rev-vdW-DF2 run on α-cristobalite SiO2(101) with 4.9 single silanols per nm², band of the bend of OH bonded to Si (the lower in wavenumber of 2 such; one mode per cell) at the reacting site before the step O-H* + SiPh(OMe)3 → O-SiPh(OMe)2* + MeOH, 1.6 nm² cell (remark: not checked against measurements) finished: infrared band strength per cell for out-of-plane polarisation = 120 km/mol
rev-vdW-DF2 run on clean Si(001)-(2×1) surface, band of the bend of GeH bonded to three Si (2 modes per cell) at the reacting site after the step SiH2Cl2(g) → SiHCl2* + H* (at neighbouring atoms of two dimers in one row (bare Ge and bare Ge)), cell area 2.4 nm² (remark: not checked against measurements; the product may have lower forms) finished: infrared band strength per cell for out-of-plane polarisation = 0.1 km/mol